DFT results

Crystal & Space group & Case & experiment & Method & Result \\
\hline
CrBe & P4/mmm & (101) surface, no spin & - & DFT-PBE & γ_surf 2.71 J m-2 \\
U2SiAs & Cmcm & - & - & DFT-r2SCAN & magnetization M 0.00 μB/atom \\
HfO2: the (−111) surface of monoclinic HfO2 with 1 O and 4 H added, structure 3f4ec0 & - & - & - & PBEsol & energy relative to the starting structure -2.29 eV \\
zircon-type ScVO4 & - & - & density 3600 kg/m³ & r2SCAN+rVV10 & density 3.81 g cm⁻³; energy relative to competing phases -81 meV/atom; cohesive energy of the solid 6.61 eV per atom \\